When Ta substituting for Nb in NbRuCu in I4mm (1 in 9) is calculated with PBEsol, the substitution energy E_sub is -0.20 eV.
When a neutral Ga-on-As antisite (site 2 of 4) in Ga3PAs2 in Pm (24-atom cell) is calculated with BLYP, the calculated E_LUMO − E_HOMO is 0.000 eV.